{"formula": "ZrSi2-type Ge2Hf", "measured": "band gap 0 eV (a metal, no gap)", "xc": "optB88-vdW", "calculated band gap [eV]": 0.0}
{"formula": "Ge4Ni3Y2Zn", "sg": "P-4m2", "case": "pressure: 4 GPa", "xc": "r2SCAN meta-GGA", "volume [Å³/atom]": 16}
{"formula": "C4Si3Ti", "sg": "Amm2", "xc": "r2SCAN meta-GGA", "energy of formation [eV/atom]": -0.2}
{"formula": "Hg3S2Se", "sg": "P6_3mc", "case": "in the unit cell of Cd3S2Se", "xc": "DFT (PBEsol)", "calculated band gap [eV]": 0.0}
{"formula": "Al2As3In2N", "sg": "Pmm2", "xc": "r2SCAN meta-GGA", "density [g/cm³]": 5.008, "mean distance to the nearest neighbour [Å]": 2.256, "lattice constant a [Å]": 4.003, "lattice constant b [Å]": 7.909, "lattice constant c [Å]": 5.472, "mean distance from the As site to its 4 nearest neighbours [Å]": 2.535}
{"formula": "Al4Ni7Pt", "sg": "Pm", "xc": "MACE-MPA-0 (machine-learned potential)", "energy of formation [eV/atom]": -0.6}
{"formula": "BrI2NbO", "sg": "C2/m", "xc": "r2SCAN+D3(BJ)", "calculated band gap [eV]": 0.9}
{"formula": "CuInO6Si2", "sg": "R3", "case": "(0001) in-plane biaxial strain of +0.5%", "xc": "HSE06 hybrid DFT", "strain normal to the (0001) plane [%]": -0.327}
{"formula": "BrCsF2", "sg": "P6_3/mmc", "case": "in the unit cell of CsIF2", "xc": "SOGGA11-X", "calculated smallest direct gap [eV]": 7.005}
{"formula": "Co4NbTa", "sg": "P-3m1", "xc": "r2SCAN meta-GGA", "remark": "doubtful: two programs disagree under PBEsol", "largest spin moment on one atom [μB]": 1.768}
{"formula": "F3GeI", "sg": "Cmc2_1", "case": "pressure: 3 GPa", "xc": "HSE06+D3", "lattice constant a [Å]": 7.395, "lattice constant b [Å]": 11.18, "lattice constant c [Å]": 4.684, "density [g/cm³]": 4.401, "mean distance to the nearest neighbour [Å]": 1.847, "mean distance from the I site to its first shell of neighbours [Å]": 2.408}
{"formula": "Ga4N2PAs", "sg": "Cm", "xc": "DFT (PBEsol)", "density of states within about 0.2 eV of the Fermi level [states/eV per atom]": 0.114}
{"formula": "CrMoP8", "sg": "C2", "xc": "PBEsol+DMFT", "largest lasting moment of a d shell in the paramagnet [μB]": 0.132, "largest instantaneous moment of a d shell [μB]": 1.837, "mass enhancement of the quasiparticles": 1.145}
{"formula": "AgGe2Sc", "sg": "P4/nmm", "xc": "HSE06 hybrid DFT", "calculated band gap [eV]": 0.0}
{"formula": "Co4Ga3Zn", "sg": "P4/mmm", "xc": "HSE06 hybrid DFT", "volume [Å³/atom]": 11}
{"formula": "As4BGaRb6", "sg": "C2", "xc": "HSE06 hybrid DFT", "volume [Å³/atom]": 39}
{"formula": "Nb2Ni5Pd5", "sg": "Pmmm", "xc": "MS2", "density of states within about 0.4 eV of the Fermi level [states/eV per atom]": 0.859}
{"formula": "Mg5S2Te4Zn", "sg": "Cm", "xc": "DFT (PBEsol)", "mean electron mass [m_e]": 0.19}
{"formula": "Al5Ru2Ta", "sg": "I4/mmm", "case": "pressure: 6 GPa", "xc": "PET-OMAD-S (machine-learned potential)", "volume [Å³/atom]": 14}
{"formula": "BaMn4P4Y", "sg": "P4/mmm", "case": "pressure: 3 GPa", "xc": "HSE12s", "remark": "doubtful", "volume [Å³/atom]": 20}
{"formula": "CsSeTl", "sg": "P4/nmm", "xc": "DFT (PBEsol)", "lowest optical phonon at the zone centre (negative if imaginary) [cm⁻¹]": -26.29}
{"formula": "Ca2HfS4", "sg": "Pbam", "case": "on the lattice of Sr2HfS4", "xc": "DD-RSH-CAM", "calculated band gap [eV]": 3.0}
{"formula": "GdHO", "sg": "R-3m", "xc": "MACE-MPA-0 (machine-learned potential)", "remark": "without LO-TO splitting", "top optical phonon [cm-1]": 1112}
{"formula": "Al4In2P3Sb3", "sg": "P-4m2", "case": "in the unit cell of Ga2Al4P3Sb3", "xc": "DFT (PBEsol)", "calculated smallest direct gap [eV]": 0.418}